Simulation summary

Al<sub>3</sub>B<sub>5</sub>N<sub>8</sub> (Pmm2, #25), at 2 GPa
functional: rev-vdW-DF2
mean electron effective mass: 0.75 m_e

copper magnesium tin sulfide (Cu<sub>2</sub>MgSnS<sub>4</sub>) (P-3m1, #164)
functional: PBE
volume: 23.3 Å³/atom